DFT results

1. orthorhombic Au1 Ni1 Sn2 (space group #59), (100) slab, 3.8 Å film: DFT-LDA DOS near EF (about ±0.2 eV) 0.669 states/eV per atom
2. tetragonal Ge2 Nb1 Sc2 Ti1 (space group #115), (001) slab, 7.3 Å film: GGA-PBEsol DOS near EF (about ±0.2 eV) 0.587 states/eV per atom
3. monoclinic Co2 Mn1 Se6 (space group #12): MS-B86bl DOS near EF (about ±0.2 eV) 0.442 states/eV per atom, spin polarization P close to the Fermi level 1.93 %, largest on-site spin moment 3.114 μ_B
4. rhombohedral Ni1 Si1 Ta1 (space group #166), (112̄0) slab, 5.8 Å film: r2SCAN+rVV10 DOS near EF (about ±0.2 eV) 0.686 states/eV per atom
5. trigonal Ir1 O6 Ru2 (space group #164), (0001) slab, 8.2 Å film: DFT-LDA DOS near EF (about ±0.2 eV) 0.370 states/eV per atom
6. hcp Ru (space group P63/mmc): r²SCAN DOS near EF (about ±0.2 eV) 0.781 states/eV per atom, avg. Fermi velocity vF 6.707 10⁵ m/s
7. hexagonal C1 Ir1 V2 (space group #194), (112̄0) slab, 5.6 Å film: GGA-PBEsol DOS near EF (about ±0.2 eV) 0.972 states/eV per atom
8. hexagonal Ag3 Mg1 (space group #194), (0001) slab, 4.7 Å film: BEEF-vdW DOS near EF (about ±0.2 eV) 0.371 states/eV per atom